DFT results

HfNbO4 (space group P-4m2), +2.4% uniaxial strain along [001]; PET-OMAD-S (machine-learned potential); atomic volume 10.7 Å³/atom
AlGa2Sb3 (space group I-4m2), -3% (001) biaxial strain, out-of-plane dimension fixed; MACE-MPA-0 (machine-learned potential) (remark: without LO-TO splitting); highest optical phonon frequency at Γ 315 cm-1